Formula  Symmetry  Case  Method  Remark  Result
GaSF  -  Sn substituting for Ga in a sheet, 1 in 12  HSE06  -  calculated maximum bandgap in the neighbourhood of the Fermi energy 2.164 eV; calculated E_LUMO − E_HOMO 1.343 eV; cell spin magnetic moment 1 μ_B; maximum local spin moment 0.271 μ_B
M-type LuTaO₄  C2/c  Fe-for-Ta substitution, 1 in 4  BEEF-vdW  -  cell spin magnetic moment 3 μ_B; maximum local spin moment 2.201 μ_B
CoIn(101̄0) slab  P6/mmm  10.4 Å film  r2SCAN+rVV10  doubtful: it includes the strain energy of another functional's geometry  surface energy 1.5 J/m2
LuAlSi(100) slab  Cmcm  7.9 Å film  r2SCAN  doubtful  average DOS within approximately ±0.2 eV of the Fermi level 0.436 states/eV per atom
pilsenite (Bi4Te3)  R-3m  Br substituting for Te (6-fold site), 1 in 12  LDA  -  calculated E_LUMO − E_HOMO 0.000 eV
GaSb(100) slab  I4̄m2  13.6 Å film  PBEsol  -  surface energy 0.5 J/m2
Rb₁₀CuAuO₄Te₂  I4/mmm  -  PBEsol  -  median energy of optical transitions 5.317 eV; Rb₅CuO₂Te–Rb₅AuO₂Te mixing energy (P4/mmm endmembers as reference) 0.621 meV/atom
delta-Sb₂Te  -  Cd-for-Sb substitution (site 3 of 3), 1 in 24  HSE06  doubtful: it includes the strain energy of another functional's geometry  substitution energy 0.7 eV
In₂Sb₂S₃Te₃  Pm  freestanding sheet, 1 layer  HSE06+D3(BJ)  doubtful  workfunction 5.4 eV
Sc5ZrAg4  P4/mmm  -  BEEF-vdW  -  average DOS within approximately ±0.4 eV of the Fermi level 1.165 states/eV per atom
Ni₅As  C2/m  -  r2SCAN  -  lattice constant a 5.039 Å; b-axis lattice constant 6.956 Å; unit-cell parameter c 7.576 Å; calculated density 9.254 g/cc; average nearest-neighbor distance 2.325 Å; cell angle beta (conventional cell) 95.32 °
VCrFe₁₀Pd₄  Cmmm  -  vdW-DF2  doubtful: it includes the strain energy of another functional's geometry  CrFe₅Pd₂–VFe₅Pd₂ mixing energy (I4/mmm endmembers as reference) -3.121 meV/atom
Sc₂NbVO₈  Amm2  -  PBEsol  -  median energy of optical transitions 6.802 eV; ScVO₄–ScNbO₄ mixing energy (Cmcm endmembers as reference) 6.115 meV/atom
Nb2ZnAl3  P63/mmc  (10-10) surface, 8.9 Å film  PBEsol  -  surface energy 2.1 J/m2
Lu₅Ga₃O  Fmmm  neutral Ga vacancy (9-fold site), 36-atom cell  r2SCAN  -  average outward movement of the atoms coordinating the defect site 0.018 Å; max. displacement of host atoms 0.073 Å
Sc₂Pt₂Ga  -  (100) slab, about 8 Å thick (on the ordered crystal's own axes), with Sn for the outermost Ga  optB88-vdW  -  calculated VBM–CBM gap 0.0 eV
Sc8As3PSe4  R-3m  Cl substituting for Se (site 1 of 2), 1 in 8  LDA  -  average DOS within approximately ±0.4 eV of the Fermi level 0.444 states/eV per atom
rhombohedral BaTiO3  R3m  Cr substituting for Ti, 25% Cr  r2SCAN  doubtful  maximum local spin moment 1.684 μ_B
Ca6As3O2  Fmmm  Ge substituting for As (8-fold site), 1 in 9  PBEsol  -  substitution energy 2.1 eV
In₂Ga₂Se₃Te  Pm  freestanding sheet, 1 layer  PET-OMAD-S+D3(BJ) (machine-learned potential)  -  cleaving energy 0.4 J/m2
MnPt₄Ni₅(101) slab  P4/m  9.2 Å film  HSE06  doubtful: the result may have an error that comes from the set-up or the analysis  maximum local spin moment 4.217 μ_B
Zr₆CoIn₂  P6̄2m  -  HSE06  -  elastic stiffness c33 181.4 GPa; elastic stiffness c44 56.62 GPa; Poisson's ratio from the Hill-averaged bulk and shear moduli 0.287
Sc₅CO₅  C2/m  -  AM05  doubtful: it includes the strain energy of another functional's geometry  E_form -2.9 eV atom⁻¹
K4ZnSb2  R-3m  -  MACE-MPA-0 (machine-learned potential)  -  elastic stiffness c44 3.97 GPa; Poisson's ratio from the Hill-averaged bulk and shear moduli 0.296; isotropic aggregate V_P 2.849 km/s; aggregate shear-wave velocity V_S 1.534 km/s; elastic Debye temperature θ_D 144.8 K
Au₂AgZn₄(0001) slab  R3̄m  13.8 Å film  PBEsol  -  average DOS within approximately ±0.2 eV of the Fermi level 0.281 states/eV per atom
LaIrRhAs₂  P4/nmm  -  PBEsol  -  average DOS within approximately ±0.2 eV of the Fermi level 0.679 states/eV per atom
ScO  R-3m  (10-10) surface, 9.5 Å film  r2SCAN+D3(BJ)  -  surface energy 1.5 J/m2
MoCoNi₂  -  (001) slab, about 8 Å thick ({0001} on the underlying hexagonal axes), with Ag for the outermost Co  HSE06  -  workfunction 4.8 eV
Ti2Pt9Pd  P4/mmm  -  LDA  -  average DOS within approximately ±0.4 eV of the Fermi level 0.780 states/eV per atom
InGa₄Sb₅  Imm2  -  r2SCANh  -  median energy of optical transitions 3.661 eV
HfTiGe₂O₈  Cm  neutral Ti on the Ge site (site 2 of 2), 36-atom cell, from the pure elements  OFR2  doubtful: it includes the strain energy of another functional's geometry  formation energy -4.7 eV
In₄Au₈BiSb₃  Fmm2  -  PBEsol  -  V/N 23 Å³/atom